First-principles data

With RPBE//r2SCAN+rVV10, we obtain for the reaction C2H5* → C2H5(g) (desorption of a radical) at a surface Ga atom on otherwise clean GaSb(110) surface (nothing adsorbed on one neighboring Sb, simulation cell of 1.58 nm²) (remark: not checked against measurements) a calculated desorption energy of 0.96 eV.
With HSE06-D3(BJ)//r2SCAN+rVV10, we obtain for the reaction In(CH3)2* → InCH3* + CH3(g) (desorption of a radical) at a surface As atom on otherwise clean GaAs(110) (1.35 nm² cell) (remark: not checked against measurements) a calculated desorption energy of 2.34 eV.
Calculations on the reaction H* → H(g) (desorption of a radical) at a surface As atom on otherwise clean AlAs(001)-c(4×4)β (a neighbouring As bears nothing, the dimer is the middle one of its block, 1.28 nm² cell) with rev-vdW-DF2//r2SCAN+rVV10 (remark: not checked against measurements; includes a rearrangement of the surface; the surface rearranged as it relaxed) yield a calculated desorption energy of 1.74 eV.
With RPBE//r2SCAN+rVV10, we obtain for the reaction Al(CH3)2* → AlCH3* + CH3(g) (desorption of a radical) at a surface As atom on otherwise clean InAs(110) surface (1.57 nm² surface cell) (remark: not checked against measurements) a calculated desorption energy of 2.29 eV.